When hexagonal TaSiC$_2$ in P6$_3$mc, no. 186 (-2.25% [1$\bar{1}$00] uniaxial strain) is calculated with DFT-PBEsol, the volume is 12.0 Å³ per atom.